freestanding ZrO2 membrane with (001) faces and 6 cation layers, derived from the polar oIII polymorph (Pca2_1), polarization axis c, 1×2 in-plane supercell with 2 OH⁻ bound to the positively poled face and 2 H⁺ to the negatively poled face, 1 Sn replacing Zr per 53 Å² in the latter's outermost cation layer by r²SCAN+rVV10 (remark: this method missed its lab check) => segregation energy from the film's middle (negative if favorable) -0.230 eV per Sn